Computed values

DFT (PBEsol) gives manganese substituting for cobalt in K2AuCoO4 (potassium gold cobalt oxide) (space group No. 6) (1 out of 4) a net spin moment of the cell of 10 μB and a largest spin moment on one atom of 3.127 μB. DFT (PBEsol) gives a neutral As vacancy (next to 3 Pd and 6 Y) in YPdAs (space group P31m) (27-atom cell) (remark: doubtful) a net spin moment of the cell of 0.131 μB and a largest spin moment on one atom of 0.006 μB. DFT (r2SCAN) gives bismuth substituting for tin (4-fold site) in ordered SnGe0.5Si1.5N4 (space group No. 160) (1 out of 4) a net spin moment of the cell of 0.952 μB and a largest spin moment on one atom of 0.299 μB. DFT (PBEsol) predicts that ruthenium substituting for hafnium in scheelite-type HfGeO4 (1 out of 4) has a net spin moment of the cell of 2 μB and a largest spin moment on one atom of 1.237 μB.